compound, case, functional, remark, "infrared intensity I⊥ (per cell, field perpendicular to the surface plane) [km/mol]"
α-cristobalite SiO2(101) with 4.9 single silanols per nm², "band of the Sn-O stretch of OH bonded to Sn (the lower in wavenumber of 2 such; one mode per cell) at the reacting site before the step Sn-O-H* + HfCl4 → Sn-O-HfCl3* + HCl (earlier: SnCl4 binds at O-H and loses Cl as HCl, then H2O replaces the grafted group's Cl with OH, releasing HCl (three times)), 1.6 nm² cell", rev-vdW-DF2, not checked against measurements, 0.6